Calculated properties

V_O defect in the interface region of a-La2O3 on a-HfO2 (3.5 Å into the amorphous La2O3 from interface 2, at a site bonded to 4 La) was studied in TASK (remark: one site in one model; shallow levels aren't counted; a nearby site is lower; a lower state of another sort isn't counted; includes a wider rearrangement of the stack; a lower structure may be missing), where its stable charge state q at EF = EV (amorphous La2O3) equals 2 e and its q(EF = E_CBM), a-La2O3 equals 0.00 e.